Calculated properties

crystal & symmetry & theory & c44 [GPa] & Hill-averaged Poisson ratio & polycrystalline P-wave velocity [km/s] & polycrystalline transverse sound velocity [km/s] & Debye temperature from elastic constants [K] \\
\hline
NiBiO4 & I41md & MACE-MPA-0 (machine-learned potential) & 45.97 & 0.297 & 4.754 & 2.557 & 366.7 \\